Task: estimate the PET-OMAD-S (machine-learned potential) result for CaYTiPt2 (No. 119).
Answer: wavenumber of the lowest-lying optical phonon at the Brillouin zone centre (negative if imaginary) 67.88 cm-1

Task: estimate the PET-OMAD-S (machine-learned potential) result for In3Ga2N4As (No. 160) (uniaxial strain ∥ [0001]: +2.25%, transverse dimensions constant).
Answer: wavenumber of the lowest-lying optical phonon at the Brillouin zone centre (negative if imaginary) 44.54 cm-1

Task: estimate the DFT-HSE06 result for K2Na2MgZn3P4 (Fmm2) (+2% uniaxial strain along [100]).
Answer: wavenumber of the lowest-lying optical phonon at the Brillouin zone centre (negative if imaginary) 92.41 cm-1

Task: estimate the rVV10 result for Ti3S3Se2Te (No. 146) (0.5 GPa).
Answer: wavenumber of the lowest-lying optical phonon at the Brillouin zone centre (negative if imaginary) 95.86 cm-1

Task: estimate the PET-OMat-S (machine-learned potential) result for KTlI2 (No. 160) (uniaxially strained by +4.5% along [11-20]).
Answer: wavenumber of the lowest-lying optical phonon at the Brillouin zone centre (negative if imaginary) 30.96 cm-1

Task: estimate the DFT-PBEsol result for Pd2GeSb (No. 26).
Answer: wavenumber of the lowest-lying optical phonon at the Brillouin zone centre (negative if imaginary) 59.51 cm-1, λ 0.659 and electron mean free path λ (300 K) 4.579 nm

Task: estimate the DFT-r2SCAN result for Heusler TaCo2Al.
Answer: wavenumber of the lowest-lying optical phonon at the Brillouin zone centre (negative if imaginary) 203.4 cm-1

Q: What does SevenNet-0 (machine-learned potential) give for CaGeSeO6 (No. 149)?
A: The wavenumber of the lowest-lying optical phonon at the Brillouin zone centre (negative if imaginary) is 170.3 cm-1.